{"compound": "I adsorbed on the Ni/Si-terminated (111) surface of NiSi with 6.9 preadsorbed Cl atoms per nm²", "system": "surface cell area 1.16 nm²", "method": "r2SCAN+rVV10//rev-vdW-DF2", "remark": "the same calculation in rev-vdW-DF2 missed its lab check on clean surfaces", "adsorption energy (negative values indicate binding) [eV]": -2.22, "change in adsorption energy relative to the clean surface (positive = weaker binding) [eV]": 0.69}
{"compound": "bare Pt(111)", "system": "N atom (in C6H18HfN3; bonded to 2 C and Hf, and to Pt of the surface) of the adsorbed product of the step Hf(NMe2)4 → Hf(NMe2)3* + NMe2*, coverage 0.94 per nm²", "method": "RPBE ΔSCF on r2SCAN+rVV10 geometries", "remark": "its lab check passed, but had no case like this; the program warned about the relaxation's electronic state; the product may have lower forms", "N 1s BE (vs. E_F, one-point calibration to experiment) [eV]": 398.36}
{"compound": "Si(110) with a monolayer of H (one on each outermost Si atom)", "system": "etch step (*Si)SiF3 + HCl(g) → *SiH + SiClF3(g) (HCl breaking the last Si-Si back bond; once the site has reacted with 2 HF), 1.25 nm² surface cell", "method": "rev-vdW-DF2//r2SCAN+rVV10", "remark": "r2SCAN+rVV10 missed its lab check on barriers; a lower path may exist", "E_a (from the adsorbed state) [eV]": 2.52, "energy of the transition state with respect to the infinitely separated reactants [eV]": 2.35}
{"compound": "Os", "space_group": "P63/mmc", "system": "N migration by the interstitial mechanism, in the fastest direction, along [001]", "method": "r2SCAN+rVV10 + harmonic transition-state theory on rescaled r2SCAN geometries and vibrations", "remark": "the same calculation in r2SCAN missed its lab check on diffusivities; reaching this path from the most stable site may cost more", "log₁₀[D(100 °C)/(m² s⁻¹)]": -22.3, "log₁₀[D(400 °C)/(m² s⁻¹)]": -15.2, "log₁₀[D(800 °C)/(m² s⁻¹)]": -11.9, "effective activation energy of diffusivity, −k_B d(ln D)/d(1/T), at 400 °C [eV]": 1.18, "log10 D_0 (D_0 in m²/s, T = 400 °C)": -6.4}
{"compound": "the aqueous cleavage of the Si-N bond of Si(OH)3-NHSiH3 (a cluster model of silicon nitride) by HF", "system": "4 further explicit waters, etchant at 1 mol/L, associative path", "method": "ωB97M-V/SMD//B3LYP-D4", "remark": "this method missed its lab check; the change with temperature is unreliable; ωB97M-V's Si-N barriers are far below those from measured etch rates", "Gibbs free energy of activation ΔG‡ at 80 °C for the greatest climb from the reactants or any previously reached minimum [kJ/mol]": 61.9, "log10 of the Eyring rate constant per bond (s⁻¹) at 80 °C and 1 M etchant": 3.7}
{"compound": "gaseous SiPh", "system": "name: phenylsilicon", "method": "binary-encounter-Bethe (BEB) theory on Hartree-Fock orbitals with an ωB97M-V threshold", "remark": "not checked against measurements", "total electron-impact ionization cross section at 10 eV [Å²]": 1.20}
{"compound": "corundum (Al2O3)", "system": "Pt_{i} center, total magnetization (μB): 0 for q = 0, 1 for q = -1, metastable minimum for q = 0", "method": "HSE06", "remark": "one charge is never the lowest (negative U); such values missed their lab check", "energy released on relaxing charge state 0 from the equilibrium geometry of charge state -1 to its own [eV]": 1.41}
{"compound": "a-In–Ga–Zn–O with cation ratio In:Ga:Zn = 3:1:1", "system": "O atom (bonded to 3 In and 1 Zn; to 3 In without the defect; 3.28 Å from the defect) at interstitial H (charge -1; as a hydroxyl; nearest metals Ga at 2.5 Å, In at 2.7 Å, Ga at 2.7 Å, In at 2.9 Å and Ga at 3.1 Å)", "method": "LAK on r2SCAN geometries", "remark": "such values missed their lab check; a learned potential made the glass; it may ionize in a larger cell; metals trap two of the electrons, and in HSE06 such forms are almost never as stable as charge +1; includes a lasting rearrangement of the glass", "electric quadrupole coupling constant C_Q of the O-17 nucleus [MHz]": 3.86}